First-principles data

PET-OMAD-S (machine-learned potential) run on Hf4GeC2Bi in P-6m2, hexagonal finished: elastic modulus C44 = 82.13 GPa, Poisson's ratio (Voigt–Reuss–Hill average) = 0.277, longitudinal wave speed cL in a polycrystal = 4.319 km s⁻¹, transverse elastic wave velocity in the polycrystal = 2.400 km s⁻¹, Debye temperature (elastic) = 311.8 K
EAM (force field) run on TaWCo4 in P63mc finished: elastic modulus C44 = 55.54 GPa, Poisson's ratio (Voigt–Reuss–Hill average) = 0.350, longitudinal wave speed cL in a polycrystal = 4.823 km s⁻¹, transverse elastic wave velocity in the polycrystal = 2.316 km s⁻¹, Debye temperature (elastic) = 330.3 K
PET-OMat-S (machine-learned potential) run on Co5Si in P4/mmm, tetragonal finished: elastic modulus C44 = 146.1 GPa, Poisson's ratio (Voigt–Reuss–Hill average) = 0.301, longitudinal wave speed cL in a polycrystal = 6.222 km s⁻¹, transverse elastic wave velocity in the polycrystal = 3.317 km s⁻¹, Debye temperature (elastic) = 498.8 K
SevenNet-0+D3(BJ) (machine-learned potential) run on Sr2CaIn4O9 in R32, rhombohedral finished: elastic modulus C44 = 29.40 GPa, Γ-point frequency of the computational cell's topmost phonon branch = 604.0 cm^-1, Poisson's ratio (Voigt–Reuss–Hill average) = 0.345, longitudinal wave speed cL in a polycrystal = 5.571 km s⁻¹, transverse elastic wave velocity in the polycrystal = 2.711 km s⁻¹, Debye temperature (elastic) = 370.6 K